{"compound": "LaAuIn5", "space_group": "P4/mmm", "method": "r2SCAN meta-GGA", "mass density [g/cm3]": 8.432, "average distance from each atom to its closest neighbor [Å]": 3.002, "a-axis length [Å]": 4.847, "c [Å]": 7.628, "⟨d⟩ from the Au site to its 8 NNs [Å]": 2.876}
{"compound": "cubic Au1 Cu4 Zr1", "space_group": "F-43m", "system": "+1.6% biaxial strain in (111), no Poisson relaxation", "method": "HSE06 hybrid DFT", "density of electronic states g(E) within roughly 0.2 eV on either side of the Fermi level [states/eV per atom]": 0.414, "strain energy [meV atom⁻¹]": 7.428, "average in-plane stress (tensile positive) [GPa]": 5.055}
{"compound": "rhombohedral In4 N1 P3", "space_group": "R3m", "system": "biaxial ε∥ = +2%, (0001) plane", "method": "HSEsol", "strain energy [meV atom⁻¹]": 8.619, "average in-plane stress (tensile positive) [GPa]": 3.005}
{"compound": "BeCu2GeTe4", "space_group": "I-42m", "method": "r2SCAN+SOC", "heat of formation [eV per atom]": -0.18}
{"compound": "orthorhombic Si3 Sn1", "space_group": "Cmcm", "system": "biaxial ε∥ = -2.25%, (100) plane", "method": "r2SCAN meta-GGA", "density of electronic states g(E) within roughly 0.2 eV on either side of the Fermi level [states/eV per atom]": 0.155, "average in-plane stress (tensile positive) [GPa]": -2.837}
{"compound": "Ga4PAs2Sb", "space_group": "R3m", "method": "r2SCAN meta-GGA", "minimum optical phonon frequency ω_min at the Γ point (imaginary modes negative) [cm⁻¹]": 44.72, "mean κ_lat (T = 300 K) [W m-1 K-1]": 23.98, "in-plane (⊥ c) lattice thermal conductivity at 300 K [W m-1 K-1]": 26.77, "κL along the c axis at 300 K [W m-1 K-1]": 18.40, "isotropic average of the lattice thermal conductivity tensor at 300 K in the absence of isotopic disorder [W m-1 K-1]": 24.61}
{"compound": "monoclinic Ga2 In1 Sr1 Zn1", "space_group": "C2", "method": "r2SCAN+rVV10+SOC", "cell volume per atom [A^3/atom]": 21.9}
{"compound": "tetragonal Bi1 Cu1 O1 Te1", "space_group": "P4/nmm", "method": "r2SCAN meta-GGA", "B0 [GPa]": 76}
{"compound": "monoclinic I6 Pb2 V1", "space_group": "C2/m", "method": "r2SCAN meta-GGA", "remark": "doubtful: it includes the strain energy of another functional's geometry", "heat of formation [eV per atom]": -0.94}
{"compound": "rhombohedral Li4 Sb2 Sr1", "space_group": "R-3m", "method": "SCAN+rVV10", "heat of formation [eV per atom]": -0.87}
{"compound": "tetragonal In1 Lu1 O8 V2", "space_group": "I-4m2", "method": "B3LYP+SOC", "theoretical bandgap energy [eV]": 4.39}
{"compound": "Zr2InN", "space_group": "P63/mmc", "system": "+1.5% uniaxial strain along [0001]", "method": "r2SCAN+SOC", "cell volume per atom [A^3/atom]": 17.6}